Calculated properties

ordered Zr₀.₅Ti₀.₅Hf₂TaGe₂ in Pmm2, orthorhombic by r²SCAN → mean atomic volume 18.4 Å^3/atom
B2 N1 P1 in Amm2, orthorhombic by rev-vdW-DF2 → mean atomic volume 12.2 Å^3/atom
Ta2 Ti2 W3 in R-3m, rhombohedral, on the lattice of Ta2W3Mo2 by PET-OMat-S (machine-learned potential) → stiffness matrix element C44 34.30 GPa, isotropic Poisson ratio (VRH) 0.419, speed of sound (longitudinal, polycrystalline) 4.131 km s⁻¹, transverse wave speed c_T in a polycrystalline solid 1.543 km s⁻¹, elastic-constant Debye temperature T_D 204.7 K
Ti4 W5 in I4/mmm, tetragonal by HSE06 → mean atomic volume 16.1 Å^3/atom
Ca4 O5 Zn1 in I4, tetragonal by rigid-ion Morse (force field) → stiffness matrix element C44 50.54 GPa, isotropic Poisson ratio (VRH) 0.261, speed of sound (longitudinal, polycrystalline) 7.268 km s⁻¹, transverse wave speed c_T in a polycrystalline solid 4.131 km s⁻¹, elastic-constant Debye temperature T_D 583.8 K
As1 B2 In2 Sb3 in P3m1, trigonal by rev-vdW-DF2 → mean atomic volume 24.7 Å^3/atom
Ge2 Ni3 Si1 in P3m1, trigonal by PET-OMat-S (machine-learned potential) (remark: without LO-TO splitting) → top zone-centre optical mode 325 cm^-1
Mo5 Nb1 Ta1 Ti1 in I4mm, tetragonal by r²SCAN → formation energy -0.13 eV per atom
Al2 Ti1 in Cmmm, orthorhombic, at 6 GPa by r2SCAN-L → mean density of states in a window of roughly ±0.2 eV centred on E_F 0.412 states/eV per atom
Cu4 Mo1 Nb5 in P4/mmm, tetragonal by SevenNet-l3i5 (machine-learned potential) → lowest optical phonon frequency at Γ (imaginary shown as negative) 51.06 cm^-1
Co2 Ni5 Pd1 Pt1 in P1, triclinic by HSEsol → magnetic moment 1.01 μ_B/atom
ordered Sb₀.₅P₃.₅GaAl₂ in Imm2, orthorhombic by PET-OMAD-S (machine-learned potential) → lowest optical phonon frequency at Γ (imaginary shown as negative) -35.46 cm^-1
helium in Fm-3m, cubic, at 4.5 GPa by r2SCAN+D3(BJ) (remark: doubtful: two programs disagree under rVV10) → mean atomic volume 8.4 Å^3/atom
Co1 In1 Mn2 N1 in P4/mmm, tetragonal, +2% biaxial strain in the (001) plane by r²SCAN → mean density of states in a window of roughly ±0.2 eV centred on E_F 0.631 states/eV per atom, spin polarization around the Fermi energy -65.28 %, maximum atom-resolved spin moment 3.063 μ_B
Co4 Ga2 La1 Y2 in C2/m, monoclinic, +0.75% uniaxial strain along [001] by r²SCAN → mean density of states in a window of roughly ±0.2 eV centred on E_F 0.659 states/eV per atom, spin polarization around the Fermi energy -20.90 %, maximum atom-resolved spin moment 1.523 μ_B
Mg2 S3 Ta1 in P-3m1, trigonal by rSCAN → mean density of states in a window of roughly ±0.2 eV centred on E_F 0.252 states/eV per atom
Cs2SnO2 in P-1 by PBEsol → mean atomic volume 27.2 Å^3/atom
zinc sulfide in P6₃/mmc, hexagonal by PBEsol+SOC → theoretical direct gap E_g,dir 1.119 eV [measured: ZnS (sphalerite, F-43m): band gap = 3.7 eV (0 K)]
Se4 Te2 Zr3 in C2/m, monoclinic by rev-vdW-DF2 → mean atomic volume 27.0 Å^3/atom
Ba5Se4Te in I4/m by AM05 (remark: doubtful: it includes the strain energy of another functional's geometry) → formation energy -1.95 eV per atom
SiCl3 in R-3 by HSE12 → theoretical band gap 6.79 eV
Ca2CdAuZn4 in Pm by PET-MAD-S 1.6 (machine-learned potential) (remark: without LO-TO splitting) → top zone-centre optical mode 206 cm^-1
ordered Na₀.₅Rb₀.₅LaO₂ in P-6m2, hexagonal by r²SCAN → theoretical band gap 4.18 eV
C11 Si1 Sn2 in R3m, rhombohedral by GFN1-xTB (tight binding) → mean density of states in a window of roughly ±0.4 eV centred on E_F 0.079 states/eV per atom